DFT results

Compound & Space group & System & Functional & Remark & Result \\
\hline
Ni$_{3}$K$_{2}$S$_{4}$ & Fddd, no. 70 & - & r2SCAN meta-GGA & - & calculated smallest direct gap 1.076 eV \\
In$_{2}$La$_{4}$O & I4/mmm, no. 139 & neutral vacancy on the lanthanum sublattice (V$_{\mathrm{La}}$) (next to 2 O), 35-atom cell & vdW-DF3-opt2 & - & density of states within about 0.4 eV of the Fermi level 0.973 states/eV per atom \\
TaNbMoP3 & P3m1 & N substituting for P (next to 3 Nb and 3 Ta), 1 in 12 & optB86b-vdW & doubtful: it includes the strain energy of another functional's geometry & substitution energy 0.98 eV \\
A15 AlNb$_{3}$ & Pm$\bar{3}$n, no. 223 & substitutional gold impurity at the niobium site (Au$_{\mathrm{Nb}}$), 1 in 24 & r2SCAN+rVV10 & - & substitution energy -0.65 eV \\
Mo$_{3}$TaW$_{5}$ & Imm2, no. 44 & - & EAM (force field) & - & transverse speed of sound in a polycrystal 2.880 km/s; elastic Debye temperature 379.6 K \\
AgAuZrMg & F$\bar{4}$3m, no. 216 & - & r2SCAN meta-GGA & - & lattice constant a 6.695 Å \\
Zn$_{6}$AgAu$_{8}$ & R$\bar{3}$, no. 148 & - & DFT-LDA & - & calculated band gap 0.00 eV \\
Ti5Si & Cmmm & (100) surface, 9.8 Å film & r2SCAN+rVV10 & - & calculated band gap 0.00 eV \\
β-Sr$_{2}$SiO$_{4}$ & - & substitutional rhodium impurity at the strontium site (Rh$_{\mathrm{Sr}}$) (17-fold site), 1 in 8 & MACE-MPA-0 (machine-learned potential) & - & substitution energy 7.74 eV \\
ZnCuHfMg & F$\bar{4}$3m, no. 216 & neutral vacancy on the magnesium sublattice (V$_{\mathrm{Mg}}$), 32-atom cell, from the pure elements & r2SCAN+SOC & - & formation energy 2.28 eV \\
PdK$_{2}$S$_{2}$ & Cmc2$_{1}$, no. 36 & (010) surface plane, 22.9 Å film & r2SCAN+SOC & doubtful: it includes the strain energy of another functional's geometry & surface energy 0.59 J/m² \\
CsTe & Pbam, no. 55 & substitutional bismuth impurity at the tellurium site (Bi$_{\mathrm{Te}}$), 1 in 16 & HSE06 hybrid DFT & - & lattice constant a 6.394 Å; lattice constant b 11.87 Å; lattice constant c 5.089 Å; mean distance from the doped site to its nearest neighbour 2.824 Å; change in volume per atom 3.388 % \\
Sn2Ge3C & Cm & - & r2SCAN meta-GGA & - & lattice constant a 6.911 Å; lattice constant b 11.90 Å; lattice constant c 3.936 Å; density 5.834 g/cm³; mean distance to the nearest neighbour 2.235 Å; mean distance from C to its 4 nearest neighbours 2.105 Å \\
Zn$_{3}$CdSe$_{3}$Te & P3m1, no. 156 & (11$\bar{2}$0) surface plane, 8.2 Å film & HISS & - & calculated band gap 2.83 eV \\
Ga2SeS & Cm & - & rVV10 & - & volume 24.1 Å³ per atom \\
Sn$_{2}$Al$_{3}$RhY$_{3}$ & P$\bar{6}$2m, no. 189 & (10$\bar{1}$0) surface plane, 18.6 Å film & HSE06 hybrid DFT & - & calculated band gap 0.00 eV \\
SrBa$_{3}$LiB$_{3}$N$_{6}$ & R$\bar{3}$m, no. 166 & - & r2SCAN meta-GGA & - & volume 16.6 Å³ per atom \\
CaMg2LaAg4 & R-3m & neutral Ag-on-Ca antisite, 32-atom cell & r2SCAN meta-GGA & - & density of states within about 0.4 eV of the Fermi level 0.513 states/eV per atom \\
PtGeSb & P2$_{1}$/c, no. 14 & (010) surface plane, 12.9 Å film & HSE06 hybrid DFT & doubtful: it includes the strain energy of another functional's geometry & surface energy 1.19 J/m² \\
In$_{2}$Ni$_{2}$Ca & I4/mmm, no. 139 & (100) surface plane, 4.3 Å film & PBEsol+DMFT & - & largest lasting moment of a d shell in the paramagnet 0.066 μB; largest instantaneous moment of a d shell 0.957 μB; mass enhancement of the quasiparticles 1.235 \\
CuMgAs & P3m1, no. 156 & (11$\bar{2}$0) surface plane, 6.2 Å film & r2SCAN+D3(BJ)-ATM & - & ionization potential 4.48 eV \\
Sc$_{3}$P$_{2}$ & Pnma, no. 62 & (010) surface plane, 7.5 Å film & r2SCAN+D3(BJ)-ATM & - & work function 3.44 eV \\
Al$_{3}$NAsSb & Cm, no. 8 & neutral vacancy on the nitrogen sublattice (V$_{\mathrm{N}}$) (site 1 of 2), 36-atom cell & HSE06 hybrid DFT & - & density of states within about 0.4 eV of the Fermi level 0.129 states/eV per atom \\
Al$_{5}$Ir$_{4}$Nb & P4/mmm, no. 123 & (110) surface plane, 8.4 Å film & GGA-PBEsol & - & surface energy 2.18 J/m² \\
MnMgCs$_{2}$Cl$_{6}$ & I4/mmm, no. 139 & - & r2SCAN meta-GGA & - & lattice constant a 7.204 Å; lattice constant c 10.19 Å \\
RhFeSrAs$_{2}$ & I$\bar{4}$m2, no. 119 & - & GGA-PBEsol & - & elastic constant C33 87.18 GPa; elastic constant C44 34.44 GPa; Poisson's ratio (Hill average) 0.285; longitudinal speed of sound in a polycrystal 4.484 km/s; transverse speed of sound in a polycrystal 2.459 km/s; elastic Debye temperature 308.7 K \\
GaFeZr$_{4}$ & P4/mcc, no. 124 & - & GGA-PBEsol & - & density of states within about 0.4 eV of the Fermi level 1.265 states/eV per atom \\
PtSeTe & P$\bar{3}$m1, no. 164 & neutral selenium-on-platinum antisite (Se$_{\mathrm{Pt}}$) (next to 3 Se and 3 Te), 36-atom cell, from the pure elements & HSE06+D3(BJ) & doubtful: it includes the strain energy of another functional's geometry & formation energy 1.84 eV \\
ZrTi3N2 & Amm2 & (010) surface, 6.9 Å film & DFT-LDA & doubtful: it includes the strain energy of another functional's geometry & surface energy 2.48 J/m² \\
Pt$_{4}$Th$_{3}$ & R$\bar{3}$, no. 148 & neutral vacancy on the platinum sublattice (V$_{\mathrm{Pt}}$) (site 3 of 3), 28-atom cell & GGA-PBEsol & - & density of states within about 0.4 eV of the Fermi level 0.712 states/eV per atom \\
CoLaSrH$_{6}$ & F$\bar{4}$3m, no. 216 & neutral lanthanum interstitial (La$_{\mathrm{i}}$), 36-atom cell, from the pure elements & GGA-PBEsol & - & formation energy 4.05 eV \\
Zn$_{3}$HgMg$_{2}$S$_{6}$ & Cm, no. 8 & neutral vacancy on the sulfur sublattice (V$_{\mathrm{S}}$) (next to 1 Hg, 2 Mg and 1 Zn), 36-atom cell & DD-r2SCANH & - & calculated widest gap near the Fermi level 3.687 eV; calculated gap between filled and empty levels 3.687 eV \\